Calculations on Cd₂InNaS₂Se₂ in Fmm2 with HSE06 yield a ΔE_mix vs. I4̄2m NaCd₂InS₄ and I4̄2m NaCd₂InSe₄ of 3.864 meV atom⁻¹.